Computed values

The (0001) surface of Fr2RbSb (P63/mmc) (6.0 Å film) was studied in DFT-PBEsol, where its CBM depth below vacuum equals 1.77 eV.